Calculated properties

| Formula | System | Functional | Remark | Result |
|---|---|---|---|---|
| (0001) surface of fluorinated α-Al₂O₃, 15.3 F atoms/nm² | reaction Al(CH3)3* → Al vacancy + Al(CH3)3(g) at a top Al atom (originally bonded to 3 O and 3 F), 1.37 nm^2 surface supercell | RPBE//r2SCAN+rVV10 | not checked against measurements | desorption energy of the etch product -0.53 eV |
| the aqueous cleavage of the Si-O bond of Si(OSiH3)F2-OSiH3 (a cluster model of SiO2) by H2PO4⁻ | 3 further explicit waters, etchant at 1 mol/L, associative path | ωB97M-V/SMD//B3LYP-D4 | this method missed its lab check | Gibbs energy of the fifth transition state relative to the separated reactants (Si-O breaks, 25 °C) 38.4 kJ/mol; Gibbs energy of the product complex relative to the separated reactants (25 °C) 16.0 kJ/mol |
| reaction CHOH* → CH* + OH* on Ir(111) precovered with 7.8 CH per nm² | cell cross-section 1.03 nm^2 | r2SCAN+rVV10//rev-vdW-DF2 | not checked against measurements | reaction energy (each species adsorbed separately) -0.10 eV |
| Zr-substituted wurtzite Al₀.₇₅Sc₀.₂₅N (cation-site fraction 6.25%) with compensating cation vacancies (cation-site fraction 2.08%) | (0001)-oriented film at -2% biaxial strain, single Al₃₂Sc₁₂Zr₃N₄₈ special quasirandom structure | r2SCAN+rVV10 | - | effective coordination number of Al 4.0; mean bond length of Al 1.888 Å; effective coordination number of Sc 4.0; mean bond length of Sc 2.064 Å; effective coordination number of Zr 4.4; mean bond length of Zr 2.091 Å |
| clean Ru(0001) vs. SiOCH modelled as methylated a-SiO₂ with 2.8 Si-CH₃/nm² and 1.4 OH/nm² | initial uptake of tricarbonyl(1,3-cyclohexadiene)ruthenium after the inhibitor (dimethylamino)trimethylsilane (100 Pa; a layer with a one-molecule gap in each cell wherever it stays, which leaves SiOCH with none), P_prec = 10 Pa | transition-state theory on r2SCAN+rVV10 (no better than guessing on published processes) | this method missed its lab check on sticking probabilities; first steps on ideal surfaces, not a film's selectivity; one patch of a glass that a learned potential made; the limits are for a further step that takes 1 s or no time; the slab may have a lower form; this approach missed its lab check on selectivity; uptake on Ru(0001) may be too high | lower limit of log10 of the uptake rate on Ru(0001) over that on SiOCH (150 °C) 14.6; lower limit of log10 of the uptake rate on Ru(0001) over that on SiOCH (250 °C) 13.1; lower limit of log10 of the uptake rate on Ru(0001) over that on SiOCH (350 °C) 12.0; upper limit of log10 of the uptake rate on Ru(0001) over that on SiOCH (150 °C) 15.6; upper limit of log10 of the uptake rate on Ru(0001) over that on SiOCH (250 °C) 15.1; upper limit of log10 of the uptake rate on Ru(0001) over that on SiOCH (350 °C) 13.5 |
| the gas-phase dissociation GeClBr → GeBr + Cl | - | B2GP-PLYP-D3(BJ)//ωB97X-D3(BJ) | not checked against measurements | bond dissociation energy at 0 K 3.99 eV |
| isolated neutral K–V diatomic system | lowest state identified, atoms colliding head-on, vs. initial relative kinetic energy | scalar-relativistic Hartree-Fock | not checked against measurements | distance of closest approach (at 3000 eV) 0.3198 Å |
| gaseous GaMeCl2 | name: dichloro(methyl)gallium | binary-encounter-Bethe (BEB) theory on Hartree-Fock orbitals with an ωB97M-V threshold | not checked against measurements | peak total electron-impact ionization cross section 11.6 Å²; electron energy at the peak of the ionization cross section 74 eV |
| AlH3(N(CH3)3) adsorbed on Al-terminated θ-CuAl2(001) precovered with 2.2 acac per nm² | 1.83 nm² cell, acac: acetylacetonate | RPBE//rev-vdW-DF2 | the same calculation in rev-vdW-DF2 missed its lab check on clean surfaces; the surface itself rearranges; the layer rearranges into a higher form than its reference, and a lower one may exist; the layer has a lower arrangement that the search missed; the clean surface's cell may differ in width | change in adsorption energy from the clean surface (positive if weaker) 1.53 eV |
| [Ir(NH₃)(H₂O)₅]3+ in water | singlet octahedral complex | B3LYP-D4/C-PCM with no outer waters | - | bond length from Ir to ammonia 2.052 Å; shortest bond length from Ir to water 2.064 Å; longest bond length from Ir to water 2.105 Å |
| reduced-density amorphous InGaZnO₄ (ρ = 5.24 g cm⁻³) | O atom (bonded to 2 In, 1 Ga and 1 Zn at 1.86 to 2.53 Å), sample 3, generated by quenching, no defect introduced | r²SCAN | such values missed their lab check; a learned potential made the glass | quadrupole coupling C_Q of ¹⁷O -3.69 MHz; field-gradient asymmetry η 0.65 |
| a-InGaZnO (In:Ga:Zn = 5:1:6) | O atom (bonded to 1 In and 2 Zn; 3.58 Å from the defect) at interstitial H (charge +1; as a hydroxyl; nearest metals Zn at 2.5 Å, In at 2.5 Å, Ga at 2.6 Å, Zn at 2.7 Å and Zn at 3.0 Å) | r²SCAN | not checked against measurements; a learned potential made the glass; includes a lasting rearrangement of the glass; without the cell's charged background, about 0.2 eV higher per unit of positive charge; with the core hole its sign may differ | initial-state O 1s binding-energy shift (relative to its element's mean in the defect-free film) -0.52 eV; initial-state O 1s binding-energy shift (relative to the same atom without the defect) 0.14 eV |